the reaction Ru(dmbd)(CO)* → Ru(dmbd)* + CO* on Al-terminated RuAl(100) (dmbd: 2,3-dimethylbutadiene) was studied in optB88-vdW//rev-vdW-DF2 (remark: this method puts whole depositions too far uphill), where its reaction energy for separately adsorbed reactants and products equals 1.48 eV.